DFT results

crystal, system, functional, remark, "E(+1/0) − EV, with EV of Si [eV]"
SiO2 on Si(001) under 1.5% biaxial tension, "Si dangling bond (backed by three Si, a centre of the Pb family) near the interface, 0.9 Å from interface 1 on the Si side", TASK, one site in one model; one charge is only metastable; the same calculation in HSE06 failed its lab check, -0.44